{"compound": "bare Ta(110) slab", "system": "surface Ta atom (bonded to 10 Ta, and to Cl of the adsorbate; level with the adsorbate-free surface's top heavy atom; one of 3 alike) beside reacted SiMe3Cl (split into C3H9Si (on Ta) and Cl (on Ta)), coverage = 0.81/nm2", "method": "RPBE ΔSCF on r2SCAN+rVV10 geometries", "remark": "its lab check passed, but had no case like this; other products may be lower", "Ta 4f7/2 binding energy (referenced to the Fermi level, calibrated to one measured line) [eV]": 22.01, "Ta 4f7/2 CLS relative to the substrate component [eV]": 0.45}
{"compound": "bare θ-TaN(0001), ending in Ta", "system": "surface Ta atom (bonded to 3 N, and to 2 Cl of the adsorbate; level with the adsorbate-free surface's top heavy atom; one of 2 alike) beside reacted MoCl5 (split into Cl2Mo (on Ta) and 3 × Cl (on Ta)), coverage = 1.12/nm2", "method": "r2SCAN ΔSCF on r2SCAN+rVV10 geometries", "remark": "its lab check passed, but had no case like this; the surface is metastable, as it has a lower form; its calibration, in a metal, may not carry over; other products may be lower", "Ta 4f7/2 binding energy (referenced to the Fermi level, calibrated to one measured line) [eV]": 23.11}